Simulation summary

When a native C interstitial complexed with a B dopant on a C site in 4H-SiC (4H polytype, charge -1, Cs symmetry, local vibrational mode: the 2nd highest of 3 found about its light atoms) is calculated with PBEsol at r²SCAN's lattice, the harmonic wavenumber is 1038 cm-1.

We ran LDA on r²SCAN+rVV10 geometries on a free-standing (100) film of 10 cation layers cut from rutile (P42/mnm) TiO2 (bare) (remark: not checked against measurements; these methods wrongly put other TiO2 phases below rutile) and found that its energy relative to the bulk rutile (P42/mnm) phase is 181.9 meV per cation.

When an O atom (bonded to 1 In, 1 Ga and 1 Zn; 3.83 Å from the defect) at interstitial H (charge -1; as a hydroxyl; nearest metals Ga at 2.3 Å, Zn at 2.5 Å, Zn at 2.6 Å, In at 3.0 Å and Zn at 3.1 Å) in amorphous InGaZnO₄ generated with a cooling rate of 3 K/ps is calculated with r2SCAN (remark: not checked against measurements; a learned potential made the glass; it may ionize in a larger cell; metals trap two of the electrons, and in HSE06 such forms are almost never as stable as charge +1; without the cell's charged background, about 0.2 eV higher per unit of positive charge; with the core hole its sign may differ), the initial-state O 1s binding-energy shift (relative to its element's mean in the defect-free film) is 0.19 eV and the initial-state O 1s binding-energy shift (relative to the same atom without the defect) is -0.12 eV.

When the reaction chd* → cyclo[CH2CHCHCHCHCH]* + H* on Si-terminated TiSi(210) (axes b < c < a) (chd: 1,3-cyclohexadiene) is calculated with harmonic transition-state theory on r²SCAN+rVV10//rev-vdW-DF2 (remark: the same calculation in rev-vdW-DF2 missed its lab check on barriers), the log10 of the forward rate constant in s⁻¹ (200 °C) is 7.2, the log10 of the forward rate constant in s⁻¹ (300 °C) is 8.1, the log10 of the forward rate constant in s⁻¹ (400 °C) is 8.8, the log10 of the backward rate constant in s⁻¹ (300 °C, per site at unit coverages) is 10.5 and the log10 of the reaction probability per collision from the gas (300 °C) is -0.1.

We ran PBE0-D3(BJ)/SMD//B3LYP-D4 with no outer waters on the aqueous conversion of [NbO(OH)(H2O)4]²⁺ (distorted octahedral, singlet) to [Nb(OH)3(H2O)3]²⁺ (octahedral, singlet) (equation balanced using liquid H2O) (remark: not checked against measurements) and found that its standard Gibbs energy change at 25 °C is 3.8 kJ/mol.

When interstitial Cu in NiSi (Pnma) is calculated with RPBE on r²SCAN geometries (remark: not checked against measurements; it pushes an atom of Ni off its site), the solution energy (against bulk Cu) is 1.65 eV.

We ran r²SCAN with spin–orbit coupling + Boltzmann transport with a constant mean free path on tetragonal Zr₃Te (I4̄, tetragonal) (structure optimized with r2SCAN) (remark: not checked against measurements) and found that its transverse orbital magnetoresistance Δρ/ρ (averaged over three axes, with field times mean free path at 100 T nm) is 3.2 %, its transverse orbital magnetoresistance Δρ/ρ (averaged over three axes, with field times mean free path at 1000 T nm) is 86 %, its longitudinal orbital magnetoresistance Δρ/ρ (averaged over three axes, with field times mean free path at 100 T nm) is 1.4 % and its longitudinal orbital magnetoresistance Δρ/ρ (averaged over three axes, with field times mean free path at 1000 T nm) is 22 %.

When solid Co(C6H10)(C5H5) (C6H10 has SMILES C=C(C)C(=C)C) (molecular crystal in the P21/c structure, primitive cell of 4 formula units) is calculated with rev-vdW-DF2 (remark: this method missed its lab check on differences between like compounds; this functional's sublimation energies depend on the pseudopotentials), the static sublimation energy (no vibrations) is 88.8 kJ/mol, the sublimation enthalpy at 298 K is 82.7 kJ/mol, the energy to separate the crystal into unrelaxed molecules is 90.1 kJ/mol and the energy change of a free molecule on relaxing from its shape in the crystal is -1.3 kJ/mol.

When the gas-phase ion-pair formation e⁻ + GeCl2(py) → GeCl(py)⁺ + Cl⁻ + e⁻ (py: pyridine) is calculated with ωB97M-V//ωB97X-D3(BJ) (remark: not checked against measurements), the thermochemical threshold energy at 0 K is 6.27 eV.

When the saddle point for the gas-phase SiH₃N(CH₃)₂ + SiH₂Cl₂ → CH₃N(CH₃)SiH₂SiHCl₂ + H₂ silylation reaction (singlet pathway) is calculated with ωB97X-D3(BJ), the magnitude of the imaginary frequency is 1135 cm-1, the Si-H distance (additional bond between the two reactants) is 1.75 Å, the Si-H Mayer bond order (additional bond between the two reactants) is 0.19 and the total Hirshfeld charge on the first reactant's atoms is 0.07 e.

When the N-doped Σ9 (221)[11̄0] symmetric tilt grain boundary in fcc Ir (1.13 solute atoms/nm²) is calculated with PBEsol (remark: the same calculation in r2SCAN missed its lab check), the segregation energy from its most stable site in bulk Ir (negative if bound) (most stable site) is -1.39 eV.

When interstitial O in cubic Y2O3 (Ia-3) (in its lowest form at each charge) is calculated with r2SCAN (remark: not checked against measurements), the relaxation volume (charge +1, Fermi level at the valence band top) is 8.6 Å³ and the relaxation volume (charge +1, Fermi level at the conduction band bottom) is 13.0 Å³.

We ran r²SCAN+rVV10 on interstitial H near the interface of amorphous HfO2 on monolayer WS2 (0.4 Å into the monolayer WS2 from interface 2, bonded to 1 O at charge +1, bonded to 1 Hf at charge -1) (remark: one site in one model; the same calculation in HSE06 missed its lab check) and found that its effective correlation energy U (charge 0) is -3.12 eV.

We ran PBEsol ΔSCF on r²SCAN geometries on an O-site vacancy in β-Ga₂O₃ (charge +2, on the Ga site with 4 O at 1.84 to 1.87 Å and the O site with 4 Ga at 1.87 to 2.08 Å, atom: O with 4 Ga at 1.89 to 2.06 Å, 2.1 Å from the defect) (remark: such values missed their lab check) and found that its core-level O 1s binding-energy shift (relative to the same site in the perfect crystal) is 1.11 eV and its core-level O 1s binding-energy shift (relative to the mean over O's sites in the perfect crystal) is 0.89 eV.

When Feᵢ diffusion in alpha-quartz SiO₂ (P3₂21, trigonal) (path: the lowest for long-range travel along one line, charge +2) is calculated with DD-r²SCAN (remark: the supercell may bias an open shell's anisotropy; not checked against measurements), the slope of the migration barrier with tensile biaxial strain in the (001) plane is 8 meV/%, the slope of the migration barrier with tensile strain under uniaxial stress along [100] (minimum over orientations) is -19 meV/% and the slope of the migration barrier with tensile strain under uniaxial stress along [100] (maximum over orientations) is 18 meV/%.

We ran TASK on r²SCAN geometries on crystalline InGaZnO₄ (R3m) at a substitutional Ti doping level of 1.4×10²¹/cm³ (Zn-site fraction 11.1%) (periodically doped crystal, Ga and Zn segregated by layer, neutral dopants, cell held at the pristine r2SCAN size and shape, no spin-orbit interaction) (remark: not checked against measurements; the Fermi level is uncertain) and found that its Fermi level above the conduction band edge is 1.215 eV.